DFT results

When an O atom (bonded to 2 In and 1 Ga; 3.01 Å from the defect) at an O vacancy holding one H (charge +1; as H on metal; the missing O was bonded to 3 In and 1 Ga; nearest metals In at 2.2 Å, Ga at 2.3 Å, In at 2.3 Å, In at 2.7 Å and Ga at 3.6 Å) in a-InGaZnO₄ is calculated with HSE06 on r2SCAN geometries (remark: such values missed their lab check; a learned potential made the glass), the ¹⁷O C_Q is 4.12 MHz.